When Bi2ScFeO6 (space group Cm) is calculated with MACE-MPA-0 (machine-learned potential), the softest optical mode frequency at q = 0 (negative if unstable) is 19.15 cm⁻¹.

We ran DFT-PBE on orthorhombic TiSiO4 (space group Cmmm) (lattice fixed to that of SiGeO4) and found that its softest optical mode frequency at q = 0 (negative if unstable) is 131.4 cm⁻¹.

When trigonal AuCuIn2 (space group P-3m1) is calculated with DFT-PBE, the softest optical mode frequency at q = 0 (negative if unstable) is 83.82 cm⁻¹.

We ran CHGNet 0.3.0 (machine-learned potential) on orthorhombic Ca2Ni3O5 (space group Immm) and found that its softest optical mode frequency at q = 0 (negative if unstable) is -84.86 cm⁻¹.

We ran PET-OMAD-S (machine-learned potential) on hcp Fe (space group P63/mmc) (under uniaxial strain of +1.5% in the [11-20] direction) and found that its softest optical mode frequency at q = 0 (negative if unstable) is 246.2 cm⁻¹.

We ran PET-OMat-S+D3(BJ) (machine-learned potential) on Al2NP (space group R3m) (-2.25% uniaxial strain along [0001], other dimensions held) and found that its softest optical mode frequency at q = 0 (negative if unstable) is 146.2 cm⁻¹.

When ScLuAl2O6 (space group P-3m1) is calculated with SevenNet-l3i5 (machine-learned potential), the softest optical mode frequency at q = 0 (negative if unstable) is 102.1 cm⁻¹.

We ran DFT-PBEsol on hexagonal AgAlO2 (space group P63/mmc) and found that its softest optical mode frequency at q = 0 (negative if unstable) is 48.65 cm⁻¹, its mean high-frequency relative permittivity is 5.951, its static refractive index n(0) averaged over directions is 2.439 and its signed birefringence (nε − nω) is -0.172.